Computed values

Ru4AgGa5 [P4/mmm] by DFT-r2SCAN → Fermi-level DOS projected onto Ru 4d orbitals (per eV per Ru atom) 1.23, Fermi-level DOS projected onto Ag 4d orbitals (per eV per Ag atom) 0.060, Fermi-level DOS projected onto Ga 4s orbitals (per eV per Ga atom) 0.055, Fermi-level DOS projected onto Ga 4p orbitals (per eV per Ga atom) 0.15
hexagonal Sc3Ti [P6_3/mmc] by DFT-r2SCAN → Fermi-level DOS projected onto Sc 3d orbitals (per eV per Sc atom) 0.95, Fermi-level DOS projected onto Ti 3d orbitals (per eV per Ti atom) 1.19
cubic ScCoCuGa [F-43m] by DFT-r2SCAN → Fermi-level DOS projected onto Sc 3d orbitals (per eV per Sc atom) 0.64, Fermi-level DOS projected onto Co 3d orbitals (per eV per Co atom) 0.38, Fermi-level DOS projected onto Cu 3d orbitals (per eV per Cu atom) 0.13, Fermi-level DOS projected onto Ga 4s orbitals (per eV per Ga atom) 0.017, Fermi-level DOS projected onto Ga 4p orbitals (per eV per Ga atom) 0.33
monoclinic Ca6Au3Ge5 [Cm] by DFT-r2SCAN → Fermi-level DOS projected onto Ca 3d orbitals (per eV per Ca atom) 0.29, Fermi-level DOS projected onto Au 5d orbitals (per eV per Au atom) 0.096, Fermi-level DOS projected onto Ge 4s orbitals (per eV per Ge atom) 0.012, Fermi-level DOS projected onto Ge 4p orbitals (per eV per Ge atom) 0.42